Computed values

| Formula | Symmetry | System | Theory | Remark | Result |
|---|---|---|---|---|---|
| MoI4 adsorbate on the Si termination of Mo3Si(110) with an existing N(CH3)2 adlayer (3.7 N(CH3)2 nm⁻²) | - | slab cell with a surface area of 1.35 nm² | RPBE//rev-vdW-DF2 | the same calculation in rev-vdW-DF2 missed its lab check on clean surfaces; the layer rearranges into a higher form than its reference, and a lower one may exist; it may split as it lands; the search may have missed a lower arrangement of the layer | shift in adsorption energy vs. the clean surface (positive if weaker) 3.70 eV |
| gas-phase abstraction Ni(EtCp)2 + CH3 → Ni(cyclo[C(CH2CH2)CHCHCHCH])(EtCp) + CH4 | - | - | ωB97M-V//ωB97X-D3(BJ) | this method missed its lab check on activation energies; spin-contaminated | 298 K activation enthalpy for the doublet channel measured from the separated-reactant asymptote 53.2 kJ mol⁻¹ |
| pristine (111) facet of Al | - | ordered monolayer of the phosphonic acid C12H27O3P (R-PO(OH)2 → RPO3H* + ½ H2, R = dodecyl), 4.15 × 10¹⁴ molecules/cm², 2 per cell | r2SCAN+rVV10 on rev-vdW-DF2 geometries | not checked against measurements | bare-substrate work function 4.15 eV |
| a-In–Ga–Zn–O with cation ratio In:Ga:Zn = 2:1:2 | - | Zn atom (bonded to 4 O; 3.11 Å from the defect) at interstitial H (charge -1; as a hydroxyl; nearest metals Zn at 2.4 Å, In at 2.5 Å, Zn at 2.7 Å, In at 2.9 Å and In at 3.0 Å) | r2SCAN meta-GGA | such values missed their lab check; a learned potential made the glass; it may ionize in a larger cell; metals trap two of the electrons, and in HSE06 such forms are almost never as stable as charge +1 | C_Q (e²qQ/h) of ⁶⁷Zn 21.8 MHz; EFG asymmetry parameter η 0.06 |
| alpha-alumina | R-3c | substitutional zirconium impurity at the aluminum site neighboring a substitutional magnesium impurity at the aluminum site, charge +1, spin 1/2, about C1 symmetry, nucleus: Al with 6 O at 1.85 to 1.95 Å, 3.28 Å from the atom with the most spin | DD-PBE0 on HSE06 geometries | the sign means little, as η is near 1 | e²qQ/h of ²⁷Al 1.97 MHz |
| Ga-Zn-O in the amorphous phase (Ga:Zn at. ratio 1:1) | - | 36 Zn atoms, quenched sample no. 7, free of defects | r2SCAN meta-GGA | such values missed their lab check; a learned potential made the glass | ⁶⁷Zn C_Q magnitude averaged over all sites 22.2 MHz; magnitude of the ⁶⁷Zn quadrupole coupling constant C_Q averaged over the 30 atoms with 4 O nearest neighbors 23.1 MHz; magnitude of the ⁶⁷Zn quadrupole coupling constant C_Q averaged over the 6 atoms with 5 O nearest neighbors 17.5 MHz |
| silicon nitride wet-etch step in which aqueous H3O⁺ breaks the Si-N bond of the model cluster SiF3-NHSiH3 by acid hydrolysis | - | with 4 extra explicit water molecules and 1 M etchant, via an associative route | ωB97M-V/SMD//B3LYP-D4 | this method missed its lab check; no saddle was found, so a constrained structure stands in for it; probably too high, as the hydronium must stay beside the bond | electronic energy change from the separated reactants to transition state 3 (Si-N bond dissociation) -40.5 kJ mol⁻¹ |
| reaction SiH2Cl2* → SiH2Cl* + Cl* on Si-terminated MnP-type RhSi(011) (axes b < a < c) precovered with 4.4 CH2CHCH2 per nm² | - | slab cell with a surface area of 1.58 nm² | harmonic transition-state theory on optB88-vdW//rev-vdW-DF2 | the same calculation in rev-vdW-DF2 missed its lab check on clean surfaces' barriers; the layer rearranges into a higher form than its reference, and a lower one may exist; the barrier may be too high, as the path starts above the reactants' lowest state | base-10 logarithm of the per-site reverse rate constant in s⁻¹ at 300 °C and unit coverages -9.1 |
| 3C-silicon carbide | F-43m | interstitial hydrogen neighboring a substitutional boron impurity at the carbon site, 3C polytype, charge 0, C2v symmetry, local vibrational mode: the 3rd highest of 3, in a phonon gap | r2SCAN meta-GGA | its lab check passed, but had no case like this | H→D isotope shift of the defect's harmonic vibrational frequency -19.2 cm^-1; ratio of harmonic wavenumbers before and after replacing the H atom in the defect with deuterium 1.027 |
| splitting of RuCl2(CO)3* into RuCl2(CO)2* and CO* on the aluminum-terminated (100) face of RuAl already carrying 3.7 adsorbed chlorine atoms per square nanometer | - | slab cell with a surface area of 1.07 nm² | rev-vdW-DF2 | this method missed its lab check on clean surfaces' barriers; the search may have missed a lower arrangement of the layer | ETS − EIS, with the adsorbed reactant as initial state 1.02 eV; apparent activation energy relative to the gas-phase reactant -3.09 eV; transition-state energy relative to that on the clean surface, both referenced to the gas phase 0.65 eV |
| pristine (111) facet of Pt | - | ordered monolayer of C6H6O (R-OH → RO* + ½ H2, R = phenyl), 3.75 × 10¹⁴ molecules/cm², 1 per cell | rev-vdW-DF2 | this kind of calculation missed its lab check; such tilts were far too large | tail tilt angle θ from the surface normal 62 deg |
| rutile SnO2 | P42/mnm | In on Sn's site, net spin 1 μB at charge 0 and 0 μB at charge -1 | HSE06 + one-dimensional multiphonon theory | other routes probably dominate; such values missed their lab check badly, and real capture can be far faster | electron-capture cross section of the 0 charge state at 300 K, direct multiphonon process 2.4e-22 cm²; electron-capture cross section of the 0 charge state at 150 K, direct multiphonon process 3.8e-23 cm²; electron-capture cross section of the 0 charge state at 450 K, direct multiphonon process 8.5e-22 cm²; electron capture coefficient Cn at 300 K by direct multiphonon capture, initial charge state 0 5.8e-15 cm³/s; local Arrhenius activation energy of the electron-capture cross-section σn at about 300 K, trap charge 0 before capture 0.08 eV |
| monoclinic HfO2 | P21/c | Cu on Hf's site, charge -2, 1 unpaired electron, Cu relaxed off the site, no free-carrier scattering, 1e20 defects/cm³, averaged over directions | r2SCAN + T-matrix and Boltzmann transport | this method missed its lab check on dopants that give free carriers; leaves out scattering by the defect's spin or reorientation; the host's anharmonic force constants fit less well than usual | lattice thermal conductivity κL at 300 K in the mass-only approximation for defect scattering 12.4 W/m·K |
| Hf0.5Zr0.5O2(001) thin-film capacitor (polar Pca2_1 phase) with TaN(001) electrodes at zero bias (short circuit) | - | cation-ordered monodomain film of 8 cation layers, rocksalt TaN electrodes strained to the film lattice, sharp interfaces, P relative to cubic fluorite | LDA on r2SCAN+rVV10 geometries | the same calculation in r2SCAN+rVV10 missed its lab check; the electrode is strained by up to 6.9%; includes any change in the interface's bonding | change in electron barrier height on polarisation reversal (pointing away from the electrode minus towards it) 0.44 eV |
| amorphous In-Ga-Zn oxide (In:Ga:Zn = 2:1:1) | - | O atom (bonded to 2 Ga and 2 Zn; 2.90 Å from the defect) at an O vacancy holding one H (charge -1; as H on metal; the missing O was bonded to 1 Ga and 2 Zn; nearest metals Zn at 1.6 Å, Ga at 1.6 Å, Zn at 2.6 Å, Zn at 2.7 Å and Zn at 3.4 Å) | r2SCAN meta-GGA | not checked against measurements; a learned potential made the glass; it may ionize in a larger cell; metals trap two of the electrons, and in HSE06 such forms are almost never as stable as charge +1; without the cell's charged background, about 0.2 eV higher per unit of positive charge; with the core hole its sign may differ | initial-state O 1s core-level binding energy shift relative to the O average in the defect-free film 0.73 eV; initial-state O 1s core-level shift (CLS) from the same atom's binding energy in the pristine structure -0.23 eV |
| the reactant complex of the gas-phase abstraction SiH3N(CH3)2 + Br → SiH3N(CH2)(CH3) + HBr | - | doublet | ωB97X-D3(BJ) | - | entropy with respect to the infinitely separated reactants (298 K, 1 bar) -120.7 J/(mol K); additional inter-reactant N–Br bond distance 2.52 Å; Mayer bond order (MBO) of the additional N–Br bond linking the reactants 0.40; sum of Hirshfeld atomic charges Σq over the fragment from reactant 1 0.22 e; Nα − Nβ on the first reactant fragment 0.40 |
| aqueous conversion of [Ge(C2H3NO2)(OH)3]⁻ (trigonal bipyramidal, singlet, ligand bound by 1 O on N and 1 carbonyl O) to [Ge(C2H4NO2)(OH)4]⁻ (trigonal bipyramidal, singlet, ligand bound by 1 O on N, protonated at amide N) | - | balanced by liquid water; ligand, in any protonation state: acetohydroxamate | r2SCAN-D4/SMD//B3LYP-D4 with no outer waters | not checked against measurements | standard-state Gibbs free energy change (25 °C) 13.1 kJ mol⁻¹ |
| Ir(hfac)(CO)2/CH3OH thermal ALD process for Ir on Ir(100) | - | doses: 10 Pa for 2 s then 100 Pa for 10 s, with 5 s purges, hfac: hexafluoroacetylacetonate | a mean-field microkinetic model on RPBE//rev-vdW-DF2 (worse than guessing on published processes) | this model missed its lab check; the model has no sink for the precursor's carbon, so any that stays limits growth; no growth of Ir; that may be false, as this functional puts deposition too far uphill | net areal density of Ir atoms added per cycle at 200 °C 0.00 atoms/nm²; net areal density of Ir atoms added per cycle at 300 °C 0.00 atoms/nm²; net areal density of Ir atoms added per cycle at 400 °C 0.0055 atoms/nm² |
| pristine tantalum (110) substrate | - | O atom (bonded to 3 Ta of the surface) of reacted CO2 (split into CO (on Ta) and O (on Ta)), areal coverage of 0.81 per square nanometer | PBEsol ΔSCF on r2SCAN+rVV10 geometries | not checked against measurements; other products may be lower | O 1s binding energy shift relative to O bonded to C in gas-phase CO2 (work function of the adsorbate-free surface added) -5.92 eV |
| 4-atom Co cluster on the bare α-MoO3(010) surface | - | putative global minimum, unreacted with the surface | r2SCAN+rVV10 | this method missed its lab check; may include a change of the surface itself; an atom lies within the surface; the flat form isn't level | per-atom atomisation energy of the adsorbed cluster into gas-phase atoms, leaving the clean slab 3.93 eV; energy required to break up into separate 2- and 2-atom clusters on the surface -0.18 eV |
| ordered Hf0.5Zr0.5O2 | Pc | interstitial hydrogen neighboring a substitutional lanthanum impurity at the hafnium site, polar orthorhombic phase, Hf and Zr in alternate (001) planes, charge -2, C1 symmetry, local vibrational mode: the 2nd highest of 3 | r2SCAN meta-GGA | - | fraction of the mode's kinetic energy localized on the defect's H atom 0.95; normalized kinetic energy distribution (KED) weight in the mode for a neighboring O atom 2.27 Å away from the defect's H 0.03 |
| a-In–Ga–Zn–O with cation ratio In:Ga:Zn = 2:3:1 | - | O atom (bonded to 2 In and 2 Ga; to 1 In and 2 Ga without the defect; 2.95 Å from the defect) at interstitial H (charge -1; as a hydroxyl; nearest metals In at 2.6 Å, Ga at 2.8 Å, In at 2.9 Å, Ga at 3.0 Å and In at 3.1 Å) | HSE06 on r2SCAN geometries | such values missed their lab check; a learned potential made the glass; metals trap two of the electrons, and in HSE06 such forms are almost never as stable as charge +1; includes a lasting rearrangement of the glass | ¹⁷O quadrupolar coupling constant C_Q 3.25 MHz |
| 2H-MoSe2 (space group P63/mmc) with P replacing 1% of the Se atoms (3.2×10²⁰ cm⁻³) | - | bulk layered structure, periodically repeated neutral impurities, r2SCAN+rVV10 lattice of the pure host, spin-orbit coupling not included | LAK on r2SCAN+rVV10 geometries | not checked against measurements | EV(doped) − EV(undoped) with the host cores aligned 0.064 eV; VBM spectral weight 90 %; atom-projected weight of P at the valence band edge EV 3.2 %; valence band edge spin splitting (minority minus majority) 0.023 eV; EC(doped) − EC(undoped) with the host cores aligned 0.016 eV; conduction-band-edge spectral weight after doping 99 % |
| clean Si-Co-Si trilayer-terminated CoSi2(111) | - | surface Co atom (bonded to 7 Si, and to Ti of the adsorbate; 0.7 Å below the adsorbate-free surface's top heavy atom) beside intact adsorbed Ti(OMe)4, areal coverage of 0.91 per square nanometer | RPBE ΔSCF on r2SCAN+rVV10 geometries | its lab check passed, but had no case like this; its calibration, in a metal, may not carry over | Co 2p3/2 core-level binding energy relative to EF (calibrated against one experimental peak) 778.88 eV |
| amorphous-phase GeSe2 | - | reaction Ge-Se + H2S → Ge-SH + H-Se of one molecule with one Ge-Se bond, one bond chosen as representative, 2.36 Å long, coordination 4 Se at the attacked Ge and 2 Ge at the leaving Se, angle at that Se 102° | r2SCAN+rVV10 | this method missed its lab check on reaction energies; a learned potential made the glass | ΔEr with respect to the isolated gas molecule and the empty glass host (exothermic if < 0) 0.58 eV |
| amorphous-phase Sc2O3 | - | one triplet O2 molecule, bottleneck geometry for a single cell: centre to nearest atom of the empty glass 1.57 Å, shortest guest–glass separation O···Sc 2.22 Å | r2SCAN on r2SCAN+rVV10 geometries | not checked against measurements; a learned potential made the glass; bonds of the glass change; the search can miss sites where the gas takes an electron or reacts; for the intact gas, which may also react with the glass; what the saddle joins is unconfirmed; the gas is partly an ion, which semilocal DFT favours; some of the gas's spin passes to the glass; a lower path may be missing; the top is approximate, as no saddle converged | permeation barrier (highest point on the lowest-barrier path through the glass, relative to the free gas) 3.83 eV; migration barrier from the lowest-energy site to the highest saddle point on the most favorable path through the glass 1.76 eV |
| elementary step CH3CH2CH2C* → CH3CH2CHC* + H* on the Al/Cu-terminated η2-CuAl(001) surface, with cell axes ordered b < c < a | - | - | optB88-vdW//rev-vdW-DF2 | not checked against measurements | ΔE_rxn (species adsorbed separately) 0.47 eV |
| HfO2/SiO2/Si(001) stack with La doping in the dielectric | - | Si atom (bonded to 1 B at 2.08 Å and 3 Si at 2.38 to 2.46 Å; bonded to the added B; 1.6 Å into the Si from the Si/SiO2 interface at the channel's lower face) at a Si dangling bond (backed by two Si and one O) with B in place of the Si (charge 0; 1.0 Å into the Si from the Si/SiO2 interface at the channel's lower face) in a stack | r2SCAN ΔSCF on HSE06 geometries | atoms' shifts narrowly missed their lab check; one small model of the interface; the frozen core made Si's shifts 12% too large in test molecules | Si 2p core-level binding-energy shift ΔEB from the average peak position inside the pristine silicon 0.01 eV |
| Si2H6 adsorbed on bare β-Si3N4(0001) | - | coverage 0.67 per nm², intact | r2SCAN+rVV10 | the surface is metastable, as it has a lower form; at best metastable, as a reacted form is lower in r2SCAN+rVV10 | length of the shortest adsorbate-to-surface H-Si bond 1.65 Å; largest change in Si-H bond length on adsorption 0.075 Å; maximum change in Si–Si bond length upon adsorption -0.001 Å |
| In-Zn-O in the amorphous phase (In:Zn at. ratio 5:1) | - | O atom (bonded to 4 In; 2.85 Å from the defect) at an O vacancy holding one H (charge +1; as H on metal; the missing O was bonded to 3 In; nearest metals In at 2.1 Å, In at 2.3 Å, In at 2.4 Å, Zn at 3.1 Å and In at 3.8 Å) | LAK on r2SCAN geometries | such values missed their lab check; a learned potential made the glass | ¹⁷O quadrupolar coupling constant C_Q 2.47 MHz |
| pristine Mo(110) slab | - | band of the antisymmetric stretch of H bonded to Mo and Si (mixed with the symmetric stretch of H bonded to Mo and Si; 2 modes per cell) at the reacting site after the step SiH3(NiPr2) → SiH3* + NiPr2*, 1.1 nm² per periodic cell | r2SCAN+rVV10 | the product may have lower forms | assigned motion's contribution to the vibrational band 59 % |
| gaseous Zr(NMe2)(OH) | - | name: (dimethylamido)(hydroxo)zirconium | G0W0@ωB97X-D3(BJ)//ωB97X-D3(BJ) | not checked against measurements; a ground state's spin is unsure; spin-contaminated | ionization energy of occupied level 13, counted from the highest, degenerate levels grouped 20.1 eV; ionization energy of occupied level 14, counted from the highest, degenerate levels grouped 23.1 eV; ionization energy of occupied level 15, counted from the highest, degenerate levels grouped 27.3 eV; ionization energy of occupied level 16, counted from the highest, degenerate levels grouped 29.5 eV; ionization energy of occupied level 17, counted from the highest, degenerate levels grouped 36.4 eV; ionization energy of occupied level 18, counted from the highest, degenerate levels grouped 36.8 eV |